Q: What does r²SCAN+rVV10 give for a top In atom (originally bonded to 3 O and 3 F) carrying 2 OCH3 (the surface has 2 F fewer) on bixbyite-structure In2O3(111) fluorinated to 3.4 F per nm² (1.78 nm^2 surface supercell)?
A: The In Bader charge is 1.98 e, the overall QTAIM (Bader) charge of the ligands is -1.31 e, the outward shift of the In atom is 0.05 Å, the length of the shortest bond between In and a surface atom is 2.12 Å and the CN of In to the surface (remaining bonds, excluding ligands) is 4.